ion-pair production in the gas phase (e + LaCl$_3$(C$_2$H$_4$) → C$_2$H$_4$⁺ + LaCl$_3$⁻ + e) by ωB97M-V//ωB97X-D3(BJ) (remark: not checked against measurements) => thermochemical threshold energy at 0 K 9.56 eV